Au3Pd3Te8 (R-3m) by r2SCAN+rVV10 => Pd 4d orbital occupancy per atom 9.1, barycentre of the filled part of the Pd 4d band referenced to the Fermi energy -3.91 eV, Au 5d orbital occupancy per atom 9.6, barycentre of the filled part of the Au 5d band referenced to the Fermi energy -4.82 eV, Te 5s orbital occupancy per atom 1.9, barycentre of the filled part of the Te 5s band referenced to the Fermi energy -11.86 eV
AgRuLa3 (P-1) by DFT (r2SCAN) => Ag 4d orbital occupancy per atom 9.8, barycentre of the filled part of the Ag 4d band referenced to the Fermi energy -4.89 eV
IrNi2Cr (Pmm2) by DFT (r2SCAN) => Cr 3d orbital occupancy per atom 5.0, barycentre of the filled part of the Cr 3d band referenced to the Fermi energy -2.33 eV, Ni 3d orbital occupancy per atom 8.8, barycentre of the filled part of the Ni 3d band referenced to the Fermi energy -1.93 eV, Ir 5d orbital occupancy per atom 8.0, barycentre of the filled part of the Ir 5d band referenced to the Fermi energy -3.55 eV
IrMnBaP2 (I-4m2) by DFT (r2SCAN) => P 3p orbital occupancy per atom 4.0, barycentre of the filled part of the P 3p band referenced to the Fermi energy -4.15 eV
OsK3Rb2O6 (C2/m) by DFT (r2SCAN) => O 2p orbital occupancy per atom 5.0, occupied O 2p band center relative to the valence band maximum -3.23 eV
La2CuPuS5 (Cmc21) by DFT (r2SCAN) => Pu 5f orbital occupancy per atom 5.3, barycentre of the filled part of the Pu 5f band referenced to the Fermi energy -0.75 eV, S 3p orbital occupancy per atom 4.6, barycentre of the filled part of the S 3p band referenced to the Fermi energy -3.29 eV
AuZr4Ge (P4/mcc) by DFT (r2SCAN) => Ge 4p orbital occupancy per atom 3.0, barycentre of the filled part of the Ge 4p band referenced to the Fermi energy -2.88 eV
SnPd6Mn (P4/mmm) by DFT (r2SCAN) => Mn 3d orbital occupancy per atom 5.4, barycentre of the filled part of the Mn 3d band referenced to the Fermi energy -2.91 eV, Pd 4d orbital occupancy per atom 9.4, barycentre of the filled part of the Pd 4d band referenced to the Fermi energy -2.67 eV, Sn 5s orbital occupancy per atom 1.4, barycentre of the filled part of the Sn 5s band referenced to the Fermi energy -7.70 eV
SnKCsO3 (Cmcm) by DFT (r2SCAN) => Cs 5p orbital occupancy per atom 5.9, occupied Cs 5p band center relative to the valence band maximum -7.44 eV, K 3p orbital occupancy per atom 6.0, occupied K 3p band center relative to the valence band maximum -11.94 eV, Sn 5s orbital occupancy per atom 0.7, occupied Sn 5s band center relative to the valence band maximum -5.58 eV
CoYSi (Pnma) by DFT (r2SCAN) => Y 4d orbital occupancy per atom 2.3, barycentre of the filled part of the Y 4d band referenced to the Fermi energy -2.47 eV, Co 3d orbital occupancy per atom 7.9, barycentre of the filled part of the Co 3d band referenced to the Fermi energy -1.87 eV, Si 3p orbital occupancy per atom 3.1, barycentre of the filled part of the Si 3p band referenced to the Fermi energy -2.92 eV
Np4LaO12 (P-1) by r2SCAN+U => La 5d orbital occupancy per atom 1.0, occupied La 5d band center relative to the valence band maximum -3.31 eV, La 4f orbital occupancy per atom 0.2, occupied La 4f band center relative to the valence band maximum -2.20 eV, Np 6d orbital occupancy per atom 1.5, occupied Np 6d band center relative to the valence band maximum -3.71 eV
Pd6Si5 (P21/m) by DFT (r2SCAN) => Pd 4d orbital occupancy per atom 9.2, barycentre of the filled part of the Pd 4d band referenced to the Fermi energy -4.32 eV, Si 3p orbital occupancy per atom 2.7, barycentre of the filled part of the Si 3p band referenced to the Fermi energy -4.28 eV